CoSe, sheet, two layers, parallel, Se over a hollow by optB86b-vdW -> work function 4.5 eV
GeSb2Se4, 2D slab, two monolayers in the same orientation, selenium above germanium by rev-vdW-DF2 (remark: doubtful: the k-mesh, or the interpolation on it, may be too coarse) -> work function 5.8 eV